Simulation summary

1. Si migration along O-Si⁴⁺-O at the Si(001)/SiO2 interface (model A, around site 1, Si-O-Si angles 118° and 132°): HSE06 formation energy relative to the atom in crystalline Si 4.81 eV, energy change in the hop -0.910 eV, migration barrier 0.85 eV
2. oxygen migration along the Si⁰–Si³⁺–O pathway in model E of the interface between (111) silicon and SiO2 (entry 33, with Si–Si distance 2.43 Å and Si–O–Si angle 131°): HSE06 (VASP, on relaxed structures) formation energy relative to the atom in crystalline Si -2.00 eV
3. sulfur diffusing across site 12 along the 136° Si³⁺-O-Si⁴⁺ bridge at the SiO2/Si(110) interface (model C) strained by -0.1%: HSE06 formation energy relative to the atom in crystalline Si 2.90 eV, energy change in the hop -0.100 eV, migration barrier 0.87 eV
4. Ge hopping along Si⁰-Si²⁺-O at a Si(001)/SiO2 interface, model A (entry 38: Si-Si 2.34 Å, Si-O-Si 143°): PET-MAD (a learned potential) formation energy relative to the atom in crystalline Si 4.81 eV